Calculated properties

r2SCAN+rVV10 gives SrPbRu2O6 (space group Pmma) (Pmma order with 67% unlike pairs) (remark: doubtful: it includes the strain energy of another functional's geometry) a formation energy of -1.64 eV atom⁻¹.